At the r2SCAN+rVV10 level, NaGeNS in Pmn21 shows a calculated E_P at the smallest direct gap of 0.48 eV.
According to DFT (r2SCAN), LaNiGe2Si in I4mm, tetragonal has a r2SCAN square-wire resistivity ρ (w = 8 nm, T = 300 K) of 23.7 μΩ·cm.